{"formula": "Na4PdIn3O8", "sg": "C2/m", "xc": "r2SCAN", "convex hull distance ΔE_hull [meV per atom]": 36, "cohesive energy [eV per atom]": 4.05, "calculated density [g/cm³]": 5.73}
{"formula": "tristrontium diarsenide (Sr3As2)", "sg": "Pnma", "xc": "HSE06", "calculated Eg (direct) [eV]": 1.42, "calculated fundamental gap including spin–orbit effects [eV]": 1.38}
{"formula": "CaNi2(PO4)2", "sg": "C2/c", "xc": "r2SCAN+U", "electric field gradient Vzz at Ca [×10²¹ V/m²]": 2.13, "electric field gradient asymmetry η at the calcium nucleus": 0.81, "modulus of the calcium nuclear quadrupole coupling e²Qq/h [MHz]": 2.10, "highest nuclear quadrupole resonance frequency of calcium [MHz]": 0.419}
{"formula": "La4Pd3Au", "sg": "Pmm2", "xc": "r2SCAN", "E_f [eV per atom]": -0.9}
{"formula": "RhSnBi", "sg": "F-43m", "xc": "r2SCAN", "mean Bader effective charge QB of Rh [e]": -0.77, "mean Bader effective charge QB of Sn [e]": 0.46, "mean Bader effective charge QB of Bi [e]": 0.31}
{"formula": "SrCaAu2Sb2", "sg": "P-3m1", "xc": "r2SCAN+rVV10", "elastic stiffness C11 [GPa]": 144, "elastic stiffness C12 [GPa]": 69.6, "elastic stiffness C13 [GPa]": 24.2, "elastic stiffness C33 [GPa]": 67.0, "elastic stiffness C44 [GPa]": 25.1, "elastic stiffness C14 [GPa]": 5.3}
{"formula": "RuAsTe", "sg": "P2_1/c", "xc": "r2SCAN", "mean atomic volume [A^3/atom]": 20}
{"formula": "CsNd2Ag3Te5", "sg": "Cmcm", "xc": "r2SCAN+rVV10", "remark": "4f levels left out", "slope of Eg versus pressure [meV/GPa]": -74.7, "calculated derivative of the band gap with respect to ln V [eV]": 2.72, "calculated direct-gap volume deformation potential aV [eV]": 1.88, "bulk modulus B [GPa]": 36.5}
{"formula": "Ga2Hf5N3", "sg": "R-3m", "xc": "r2SCAN", "mean Bader effective charge QB of Ga [e]": -1.10, "mean Bader effective charge QB of Hf [e]": 1.64, "mean Bader effective charge QB of N [e]": -1.99}
{"formula": "In3CrCl6", "sg": "R-3c", "xc": "HSE06", "calculated E_gap [eV]": 2.2}
{"formula": "Cs3Hf2P5S18", "sg": "Cc", "xc": "r2SCAN+rVV10", "cesium 5p occupation number per atom": 6.0, "centroid of the occupied Cs 5p PDOS (E_VBM = 0) [eV]": -7.25, "hafnium 5d occupation number per atom": 2.6, "phosphorus 3p occupation number per atom": 2.8, "sulfur 3p occupation number per atom": 4.6, "centroid of the occupied S 3p PDOS (E_VBM = 0) [eV]": -2.20}
{"formula": "CaSnSb", "sg": "P4/nmm", "xc": "r2SCAN+rVV10", "minimum tin–antimony bond distance d_min [Å]": 2.76, "minimum calcium–antimony bond distance d_min [Å]": 3.14}